1. Ir6Al7Si5 (space group Cm), no spin: r²SCAN volume per atom 15 Å³ per atom
2. In₇K₃Cl₁₀ (space group P1): r2SCAN+rVV10 volume per atom 32 Å³ per atom
3. V₂Cr₃Li₃S₈ (space group P3̄m1): r2SCAN+rVV10 volume per atom 15 Å³ per atom
4. Ta₂Sr₂Ba₄O₁₁ (space group Cm): HSE06 volume per atom 17 Å³ per atom
5. BeB₂C₂ (space group Cc): HSE06 volume per atom 8 Å³ per atom
6. BaB₂Se₄ (space group Cc): PBE volume per atom 26 Å³ per atom
7. PaAcRa₂O₆ (space group C2/m): r²SCAN volume per atom 19 Å³ per atom
8. RbIrGe3 (space group I4mm): r²SCAN volume per atom 21 Å³ per atom
9. B8Se12S3I6 (space group P63/m): r2SCAN+rVV10 volume per atom 29 Å³ per atom
10. OsTb₃ (space group Pnma): r²SCAN volume per atom 27 Å³ per atom
11. ZrCuI₆ (space group C2): r2SCAN+rVV10 volume per atom 38 Å³ per atom
12. EuB2O2S2 (space group C2/c): r²SCAN volume per atom 17 Å³ per atom